Computed values

Formula & Space group & Case & Functional & Vacuum work function [eV] \\
\hline
Au2TlSb2 & C2/m & (310) surface & r2SCAN+rVV10 & 4.3 \\
Ru$_{2}$Pt$_{3}$ (107) & I4/mmm, #139 & - & DFT (r2SCAN) & 5.3 \\
ZrTa$_{2}$C$_{2}$ (01$\bar{1}$5) & R$\bar{3}$m, #166 & - & r2SCAN+rVV10 & 4.2 \\
MnPd$_{2}$ (210) & Pnma, #62 & - & DFT (r2SCAN) & 4.7 \\